DFT results

We ran r2SCAN on InIrO4 (indium iridium oxide) (Cmmm, #65) and found that its net magnetic moment μ is 0.00 μB/atom. We ran r2SCAN on MnZnSb (manganese zinc antimonide) (P21/m, #11) and found that its net magnetic moment μ is 0.00 μB/atom. When MgNb2O4 (magnesium niobium oxide) (Pnnm, #58) is calculated with r2SCAN, the net magnetic moment μ is 0.00 μB/atom. We ran r2SCAN on Na6Th7GeF30 (R-3, #148) and found that its net magnetic moment μ is 0.00 μB/atom.